PBE run on LaAuO2 [R-3m], at 10 GPa finished: theoretical band gap Eg = 2.42 eV
HSE06@PBE run on trigonal GaB2P3 [P3m1, trigonal] finished: theoretical band gap Eg = 0.79 eV
GW (G₀W₀@PBEsol) run on wurtzite BeSe [P63mc] finished: theoretical band gap Eg = 4.44 eV [lab value: BeSe (F-43m): band gap = 4.2 eV]
rev-vdW-DF2 run on rhombohedral Hf3SSe5 [R3, rhombohedral] finished: theoretical band gap Eg = 0.44 eV
HSE06 run on SnGeO4 [Cmmm], -1.5% biaxial strain in the (010) plane finished: theoretical band gap Eg = 2.78 eV
HSE06 run on TiSi2O6 [C222], +4.5% shear strain between [001] and [100] finished: theoretical band gap Eg = 5.82 eV
rSCAN run on cubic Al2Mo [Fm-3m, cubic], fixed Al2Cu cell finished: theoretical band gap Eg = 0.00 eV [lab value: unstrained Al2Mo (phase not stated): band gap = 0 eV (metallic, no gap)]
LDA run on rhombohedral Sc5In2N7 [R-3m, rhombohedral] finished: theoretical band gap Eg = 0.67 eV
PBEsol run on cubic ZrPtGe [F-43m, cubic] finished: theoretical band gap Eg = 1.24 eV
PBE0 run on luzonite-type Ga3InP4 [P-43m] finished: theoretical band gap Eg = 2.78 eV
HSE06@PBE run on rhombohedral Ge3Si3N8 [R3, rhombohedral], fixed Hf3Si3N8 cell finished: theoretical band gap Eg = 1.62 eV
B3LYP run on trigonal Hf3S4Se2 [P3m1, trigonal] finished: theoretical band gap Eg = 1.65 eV